- HgInTe2 (#166): r²SCAN+rVV10 net spin moment 0.00 μ_B/atom
- BaGa4C5 (#11): r²SCAN+rVV10 formation energy -0.19 eV/atom
- Co4Ni4Pd (#139), double counting: fixed, bands: r2scan, kelvin: 600: r²SCAN+DMFT at 600 K with a fixed double counting, paramagnetic paramagnetic DMFT band gap 0.0 eV, maximum persistent local magnetic moment along one axis in the paramagnetic state (DMFT) 0.87 μB, largest equal-time local moment along one axis in DMFT 1.62 μB
- Mn2NbAl (111) (#225): GGA-PBEsol surface energy γ 2.84 J/m2
- BiCuVO6 (#1): r²SCAN+rVV10 net spin moment 0.02 μ_B/atom
- CrTiMoO6 (P42nm), (110) surface: r²SCAN work function Φ 5.15 eV
- Cu3WO5 (Pc): r²SCAN+U average volume per atom 13.3 Å³/atom
- BaMn3FeF11 (#161): HSE highest magnetic moment on any atom 4.25 μB, μ_0M_s 0.50 T, energy of the lowest non-ferromagnetic order relative to the ferromagnetic state -35 meV per magnetic atom
- Mg3BiAs2P (#186): r²SCAN+rVV10 average volume per atom 23.9 Å³/atom
- LiMnF4 (P21/c): HSE net spin moment 0.00 μ_B/atom
- Rb3K4Mg8Ga8(NO)F48·H2O (P1), (1-11) surface: r²SCAN (remark: perhaps lowered by a distortion) surface energy γ 0.64 J/m2
- Ga5Ge2 (C2): r²SCAN average volume per atom 22.9 Å³/atom